Calculated properties

CrFe₂O₄F₂ (space group P4₂/mnm, #136); r2SCAN+rVV10; computed VBM–CBM gap: 0.00 eV
AuLaO₃ (space group Pbcm, #57); r2SCAN; magnetic moment: 0.00 μB/atom
Ga₂Zn₃PbO₈ (space group C2/m, #12); r2SCAN; bulk modulus K: 168 GPa
MnLaO₃ (space group Im-3, #204); r2SCAN; ρ_calc: 6.72 g/cm³; formation energy ΔE_cp relative to the most competing phases: 26 meV atom⁻¹; atomisation energy per atom: 6.12 eV atom⁻¹; D(E_F): 0.11 per eV per atom; vs experiment: MnLaO3 (Pnma): density = 6600 kg/m³, or 6.6 g/cm³ (298 K, from lattice constants); MnLaO3 (perovskite, Pnma): cohesive energy = 6.084 eV per atom